First-principles data

amorphous HfO2 with 6.7 OH per nm², reaction O-H* + Hf(NO3)4 → O-Hf(NO3)3* + HNO3 at a full inhibitor layer of aniline (bound by aniline + OH* → C6H6N* + H2O; 4.2 per nm²), less one molecule per cell,, 1.19 nm² cell, gas at 10 Pa | transition-state theory on rev-vdW-DF2//r²SCAN+rVV10 (remark: not checked against measurements; from a constrained structure, not a true saddle; one patch of a glass that a learned potential made; with estimated vibrations) | lg(r_net / s⁻¹) per site, competing pathways excluded, T = 150 °C: -4.2 | lg(r_net / s⁻¹) per site, competing pathways excluded, T = 250 °C: -4.2 | lg(r_net / s⁻¹) per site, competing pathways excluded, T = 350 °C: -4.1
bare TiN(100), H2 adsorbed on a full inhibitor layer of methanethiol (bound by MeSH → CH3S* + ½ H2; 6.2 per nm²), 1.78 nm² cell | RPBE//r²SCAN+rVV10 (remark: r2SCAN+rVV10 missed its lab check on layers' densities and losses) | molecular adsorption energy (negative if bound): 0.26 eV
clean tungsten (110) surface, tris(methylcyclopentadienyl)yttrium adsorbed on a full inhibitor layer of (dimethylamino)trimethylsilane (bound by SiMe3(NMe2) → SiC5H14N* + ½ H2; 2.0 per nm²), at a gas pressure of 10 Pa, in a 1.48 nm² simulation cell | transition-state theory on r²SCAN+rVV10 (remark: not checked against measurements; with estimated vibrations) | log10 of the equilibrium fractional coverage by the intact molecule at 250 °C, ignoring reactions: -6.6
clean ruthenium (0001) surface, TaCl5 adsorbed on a full inhibitor layer of butanethiol (bound by BuSH → C4H9S* + ½ H2; 5.7 per nm²), at a gas pressure of 10 Pa, in a 1.57 nm² simulation cell | transition-state theory on r²SCAN+rVV10 (remark: not checked against measurements; with estimated vibrations) | log10 of the equilibrium fractional coverage by the intact molecule at 400 °C, ignoring reactions: -8.8
dried a-SiO₂ with strained, exposed Si sites and 1.4 free OH/nm², reaction Ru(EtCp)2 → RuC14H17* + H* (Ru(EtCp)2 = bis(ethylcyclopentadienyl)ruthenium) at a full inhibitor layer of (dimethylamino)trimethylsilane (bound by SiMe3(NMe2) → SiC3H9* + C2H6N*; 0.7 per nm²), 1.45 nm² supercell | r²SCAN+rVV10 (remark: not checked against measurements; one patch of a glass that a learned potential made; the slab has a lower form) | ΔE_rxn (separated reactants → adsorbed products): -0.23 eV